According to PBEsol ΔSCF on HSE06 geometries, an N atom (bonded to 4 Si at 1.82 to 1.99 Å; 4.8 Å from the defect's centre; 3.6 Å into the amorphous Si3N4 from the interface at the metal face (0001) of Al0.25Ga0.75N) at an N vacancy (charge +3; 1.2 Å into the amorphous Si3N4 from the interface at the metal face (0001) of Al0.25Ga0.75N) in a stack of Al₀.₂₅Ga₀.₇₅N capped with Si₃N₄ on its polar surfaces (remark: atoms' shifts narrowly missed their lab check; one small model of the interface; includes this model's interface dipole) has a N 1s binding energy shift referenced to the average in the interior of defect-free Al₀.₂₅Ga₀.₇₅N of 2.16 eV, a nitrogen 1s chemical shift excluding final-state screening, referred to the average photoemission line inside the Al₀.₂₅Ga₀.₇₅N without the defect of 1.84 eV and a screening contribution to the N 1s core-level shift, referenced to the average inside the Al₀.₂₅Ga₀.₇₅N without the defect of 0.32 eV. According to LDA, monoclinic (P21/c) ZrO2 with La on 3.12% of the cation sites and V on 3.12% of the cation sites (stress-free, one quasi-random Zr30LaVO64 cell) (remark: not checked against measurements) has an ε_∞ (mean) of 5.48. At the DD-PBE0 on HSE06 geometries level, Ag on Ga's site in wurtzite GaN (space group P63mc) (charge -1, spin 1/2, about C3v symmetry) shows a spin population summed over all Ag atoms of 0.32 electrons, a spin population summed over all Ga atoms of 0.01 electrons and a spin population summed over all N atoms of 0.68 electrons. According to r2SCAN ΔSCF on r2SCAN+rVV10 geometries, a surface O atom (bonded to 3 In, and to Mg of the adsorbate; 0.4 Å below the adsorbate-free surface's top heavy atom) beside the adsorbed product of the step O-H* + MgCp2 → O-Mg(C5H5)* + CpH on surface-hydroxylated bixbyite-structured In₂O₃(111) bearing 3.4 bridge-bonded OH per nm² (coverage = 0.56/nm2) (remark: its lab check passed, but had no case like this; the product may have lower forms) has an E_B(O 1s) (adsorbate-free surface E_vac = 0, calibrated to one experimental line) of 533.93 eV, a ΔE_B(O 1s) relative to the substrate line of 0.06 eV, an O 1s BE shift from the substrate line (initial-state part only) of -0.18 eV and an O 1s XPS shift due to final-state effects, measured from the substrate's own peak of 0.24 eV.